BaCrN3 (space group Cmcm)
functional: HSE06
calculated spin-resolved band gap (one channel): 1.37 eV

NiRh2Zn (space group I-4m2)
functional: r²SCAN
Ni 3d electron count per atom (filled states): 8.8
centre of gravity of the occupied Ni 3d states with respect to the Fermi energy: -1.86 eV
Rh 4d electron count per atom (filled states): 8.4
centre of gravity of the occupied Rh 4d states with respect to the Fermi energy: -2.92 eV
Zn 3d electron count per atom (filled states): 10
centre of gravity of the occupied Zn 3d states with respect to the Fermi energy: -7.32 eV